We ran r2SCAN, with independent particles on calcium ruthenium iridium oxide (Ca2RuIrO6) in P21/c, no. 14 (gap: HSE06, wavelength: 248, period: 100, width: 30, height: 150) and found that its real part of the film's complex refractive index at 248 nm is 2.06 and its extinction coefficient k of the film at 248 nm is 1.00. We ran PBEsol, with independent particles on Zr3Ni4As4 in Pm (gap: HSE06, wavelength: 248, period: 100, width: 30, height: 150) and found that its real part of the film's complex refractive index at 248 nm is 2.32 and its extinction coefficient k of the film at 248 nm is 2.25. We ran r2SCAN+U with the gap of HSE06, with independent particles on α-MnMoO4 (gap: HSE06, wavelength: 248, period: 100, width: 30, height: 150) and found that its real part of the film's complex refractive index at 248 nm is 2.54 and its extinction coefficient k of the film at 248 nm is 0.13. We ran r2SCAN, with independent particles on lithium copper nickel oxide (Li5Cu2Ni3O10) in P-1, no. 2 (gap: own, wavelength: 248, period: 100, width: 30, height: 150) and found that its real part of the film's complex refractive index at 248 nm is 1.31 and its extinction coefficient k of the film at 248 nm is 1.25. We ran r2SCAN with the gap of HSE06, with independent particles on BeB2C2 in Pmmn (gap: HSE06, wavelength: 248, period: 100, width: 30, height: 200) and found that its real part of the film's complex refractive index at 248 nm is 2.83 and its extinction coefficient k of the film at 248 nm is 1.71. We ran r2SCAN+rVV10, with independent particles on potassium lithium telluride (K2Li2Te5) in Cmcm, no. 63 (gap: own, wavelength: 248, period: 100, width: 30, height: 150) and found that its real part of the film's complex refractive index at 248 nm is 2.69 and its extinction coefficient k of the film at 248 nm is 1.27. When NiMnIn2O6 in P21/c (gap: G0W0, wavelength: 248, period: 100, width: 30, height: 150) is calculated with r2SCAN+U with the gap of VASP's G0W0 from r2SCAN, with independent particles, the real part of the film's complex refractive index at 248 nm is 2.32 and the extinction coefficient k of the film at 248 nm is 1.11. When magnesium cadmium zinc telluride (MgCd2ZnTe4) in I-4, no. 82 (gap: G0W0, wavelength: 248, period: 100, width: 30, height: 150) is calculated with r2SCAN with the gap of G0W0 from r2SCAN, with independent particles, the real part of the film's complex refractive index at 248 nm is 3.19 and the extinction coefficient k of the film at 248 nm is 1.39. When manganese platinum antimonide (Mn2Pt9Sb) in P4/mmm, no. 123 (gap: HSE06, wavelength: 248, period: 100, width: 30, height: 150) is calculated with r2SCAN, with independent particles, the real part of the film's complex refractive index at 248 nm is 1.44 and the extinction coefficient k of the film at 248 nm is 2.30. We ran PBEsol, with independent particles on hafnium palladium antimonide (Hf2PdSb3) in P-4m2, no. 115 (gap: HSE06, wavelength: 248, period: 100, width: 30, height: 150) and found that its real part of the film's complex refractive index at 248 nm is 2.03 and its extinction coefficient k of the film at 248 nm is 2.94. We ran r2SCAN+U with the gap of HSE06, with independent particles on manganese vanadium oxide (Mn2V3O8) in Pca21, no. 29 (gap: HSE06, wavelength: 248, period: 100, width: 30, height: 150) and found that its real part of the film's complex refractive index at 248 nm is 2.50 and its extinction coefficient k of the film at 248 nm is 0.52. When AgAsS in Pnma, no. 62 (gap: own, wavelength: 248, period: 100, width: 30, height: 150) is calculated with r2SCAN, with independent particles, the real part of the film's complex refractive index at 248 nm is 1.85 and the extinction coefficient k of the film at 248 nm is 1.59.